crystal, space group, system, functional, remark, M_tot per cell [μ_B], max. atomic spin moment ms [μ_B]
Fe4IrCoSi2, P-4m2, "Si-site Al, sublattice concentration 1/8", PBEsol, -, 37.71, 2.716
In3Ga2N5, Cm, "neutral N self-interstitial, cell size N_atoms = 30", GAM, "doubtful: the moment doesn't fit the electron count, so bands are partly filled on this k-mesh", 1.123, 0.364
TiAl2Br8, C2/c, "Al-site Hg, sublattice concentration 1/8", rVV10, -, 7, 1.578
α-molybdic anhydride, Pnma, "Mo-site As, doped with 12.5% arsenic", r²SCAN+rVV10, -, 1, 0.736
ReOCl4, I4, "neutral O-site vacancy, cell size N_atoms = 30", rVV10, "doubtful: the moment doesn't fit the electron count, so bands are partly filled on this k-mesh", 2.778, 0.437
Ge2Si, P-3m1, "neutral Ge-site vacancy (next to 3 Ge and 1 Si), cell size N_atoms = 24", DD-RSH-CAM, doubtful, 0.500, 0.104
CsRbSb2S4, C2, "neutral Sb-site vacancy (2-fold site), cell size N_atoms = 32", LDA, doubtful, 0.000, 0.000
ScZnCrO4, Imma, "neutral Sc-on-Zn antisite, 28-atom cell", TM, "doubtful: the moment doesn't fit the electron count, so bands are partly filled on this k-mesh", 5.828, 2.808